Simulation summary

Within DFT (PBEsol), InGaZnO4 [R3m] ((0001) plane strained biaxially by +2%) is found to have an ε_⊥ (normal to the (0001) plane) of -1.960 %.
Within rev-vdW-DF2, WSeTe [P-6m2] ((0001) plane strained biaxially by +2%) is found to have an ε_⊥ (normal to the (0001) plane) of -0.992 %.
WNbS4 [P-6m2] ((0001) plane strained biaxially by -0.5%) was studied in PBE+D3(BJ), where its ε_⊥ (normal to the (0001) plane) equals 0.098 %.
GaAl5P3As3 [P3m1] ((0001) plane strained biaxially by -1%) was studied in DFT (r2SCAN), where its ε_⊥ (normal to the (0001) plane) equals 0.491 %.
Within PBE+D3(BJ), SnPtS4 [P-3m1] ((0001) plane strained biaxially by -1%) is found to have an ε_⊥ (normal to the (0001) plane) of 1.465 %.
Within DFT (PBE), Mg7Ti [P-6m2] (-0.75% biaxial strain in the (0001) plane) is found to have an ε_⊥ (normal to the (0001) plane) of 0.310 %.
BiBr3 [P6_322] ((0001) plane strained biaxially by -3%) was studied in r2SCAN+D3(BJ), where its ε_⊥ (normal to the (0001) plane) equals 3.414 %.
Within PBE+D3(BJ), ordered Al0.25Ga0.75BNP [P-6m2] ((0001) plane strained biaxially by +2%) is found to have an ε_⊥ (normal to the (0001) plane) of -0.083 %.